Calculated properties

Within r²SCAN, WP in P63/mmc (at 2.5 GPa, started as NiAs type) is found to have a density of states within about 0.2 eV of the Fermi level of 0.368 states/eV per atom and a mean Fermi velocity of 6.933 10⁵ m/s.
Within PBE, TiTaCo2Si2 in P21/m is found to have a density of states within about 0.4 eV of the Fermi level of 0.657 states/eV per atom.
Within PBEsol, MnPtNi in P3m1 (remark: not the ground state) is found to have a volume of 13.1 Å³ per atom.
Within PET-MAD-S 1.6 (machine-learned potential), ordered Sn0.25Si0.25Ge0.5 in P3m1 (+2% biaxial strain in the (0001) plane, other dimensions held) is found to have an energy relative to the unstrained cell of 9.032 meV/atom and a mean in-plane stress, positive in tension of 2.768 GPa.
SiO2 in Fddd (+3.6% uniaxial strain along [001]) was studied in Tersoff (force field), where its energy relative to the unstrained cell equals 4.494 meV/atom and its uniaxial stress, positive in tension equals 2.783 GPa.
Within r²SCAN+rVV10, In3GaSe3S in P3m1 (-3% biaxial strain in the (0001) plane) is found to have a hole mass (harmonic mean over directions) of 0.359 m_e, an energy relative to the unstrained cell of 15.94 meV/atom and a mean in-plane stress, positive in tension of -3.261 GPa.
Within rVV10, VCl3 in R-3 (+1% biaxial strain in the (0001) plane) (remark: not the ground state) is found to have a lattice constant a of 6.075 Å, a lattice constant c of 17.08 Å, a density of 2.871 g/cm³, a mean distance to the nearest neighbour of 2.398 Å, a shortest distance from Cl to its first shell of neighbours of 2.398 Å and a longest distance from Cl to its first shell of neighbours of 2.401 Å. In experiments on unstrained VCl3 (FeCl3 type, R-3), a = 6.01 Å (X-ray powder diffraction). In experiments on unstrained VCl3 (R-3), the density is 2.82 g/cm³ (293 K, pyknometry).
Within PBE, Cs2AgInCl6 in Fm-3m (on the lattice of Cs2AgInBr6) is found to have a mean distance to the nearest neighbour of 2.923 Å and a mean distance from the Cl site to its 2 nearest neighbours of 2.803 Å.
monoclinic Cr3Se4 was studied in LDA, where its density of states within about 0.2 eV of the Fermi level equals 0.417 states/eV per atom, its spin polarisation near the Fermi level equals 42.81 % and its largest spin moment on one atom equals 3.063 μB. Measurements on it find an ordered moment of 4 μB (for Cr, 4.2 K, Cr I site).
Within PBEsol, HfW2CN2 in P-3m1 is found to have a volume of 10.5 Å³ per atom.
HfSnCl8 in P2 was studied in r²SCAN, where its computed smallest direct gap equals 2.836 eV.
Be in P63/mmc (+1.6% biaxial strain in the (0001) plane, other dimensions held) was studied in PBEsol (remark: without LO-TO splitting), where its highest zone-center phonon frequency equals 691 cm⁻¹.